Calculated properties

compound & space group & system & functional & remark & electron affinity (EA) [eV] & lab value \\
\hline
BeGePAs (11$\bar{2}$0) & #160 & 9.4 Å thick film & r2SCAN+D3(BJ) & - & 5.05 & - \\
LiOH & - & neutral H vacancy in a sheet, 24-atom cell & r2SCAN & doubtful & 3.75 & - \\
A-type Y$_2$O$_3$ (0001) & #164 & 5.8 Å thick film & HSEsol & - & 2.14 & Y2O3 (Ia-3): electron affinity 1.84 eV \\
BiSbTe$_2$Se & - & isolated sheet & PBE+D3(BJ) & doubtful & 4.72 & - \\
Ga$_2$AsSb (11$\bar{2}$0) & #156 & 4.2 Å thick film & r2SCAN & - & 3.75 & - \\
Sn$_2$SSe (11$\bar{2}$0) & #166 & 8.3 Å thick film & PBEsol & - & 3.83 & - \\
Al4PAsSb2 & Cm & (010) surface, 6.2 Å film & LDA & - & 5.02 & - \\
CdI2-type PtSe$_2$ & - & isolated sheet, N = 2 layers & LDA+SOC & - & 4.86 & - \\
Ga2TeSe & - & sheet & LDA & doubtful & 4.22 & - \\
Ga$_3$SbAs$_2$ (11$\bar{2}$0) & #156 & 4.2 Å thick film & HSEsol & - & 3.68 & - \\
InBi & F-43m & (110) surface, 7.3 Å film & PBEsol & - & 4.17 & - \\
Nb$_2$AsP (010) & #44 & 3.4 Å thick film & LDA & - & 4.99 & - \\
Y$_3$Sc$_2$InN$_6$ & - & thin (010)-oriented layer, thickness ≈ 7 Å, indexed as {110} in the underlying tetragonal cell & r2SCAN & - & 2.26 & - \\
CdZnS$_2$ (11$\bar{2}$0) & #160 & 9.9 Å thick film & HSE06@PBE & - & 3.82 & - \\
InGaMgO$_4$ (11$\bar{2}$0) & #160 & 6.8 Å thick film & PBE & - & 4.40 & - \\
GaN & - & thin (10$\bar{1}$0)-oriented layer, approximately 11 Å thick, with Sc on the outermost Ga sites & PBEsol & - & 2.21 & - \\